Simulation summary

r2SCAN with HSE06 band edges run on tetragonal hafnium oxide, Eu substituting for Hf (remark: further charges may be stable) finished: transition level above valence band (-1/-2) = 4.15 eV, transition level below conduction band (-1/-2) = 2.22 eV, transition level above valence band (-2/-3) = 5.76 eV, transition level below conduction band (-2/-3) = 0.61 eV